crystal; symmetry; case; theory; remark; electron band mass [mₑ]
ZnInAlO4; Imma; uniaxial strain ∥ [010]: -4.5%; DFT-PBEsol; -; 0.26
SrPbTi2O6; I-42m; -; DFT (LDA); doubtful; 0.61
CaCl2-type CaBr2; Pnnm; +2.4% biaxial strain in the (100) plane; DFT-r2SCAN; -; 0.80
CaCd2ZnO4; P3m1; -; DFT-PBEsol; -; 0.18
chalcopyrite copper gallium ditelluride; I-42d; -; DFT-r2SCAN; -; 0.08
SnGeSi2O8; C2; biaxially strained by +3.6% in the (001) plane; DFT-PBEsol; -; 0.63
CdZnSnO4; Imma; -; DFT-PBE; doubtful: the gap is so narrow that the bands may be inverted; 0.16
SnGe3O8; Cmmm; -; DFT-PBEsol; -; 0.20